DFT results

When Y2MgIrO6 (P21/c) is calculated with DFT-HSE06, the largest unsigned sphere-projected magnetic moment among iridium sites is 0.51 μ_B.